Calculated properties

Crystal & Symmetry & Functional & Result \\
\hline
CuGeSe$_3$ & C2/m & r2SCAN+rVV10 & nearest neighbours (Ge–Se) 2.37 Å; nearest neighbours (Cu–Se) 2.41 Å \\
Tl$_5$BiS$_4$ & C2/m & r2SCAN+rVV10 & nearest neighbours (Bi–S) 2.82 Å; nearest neighbours (Tl–S) 2.82 Å \\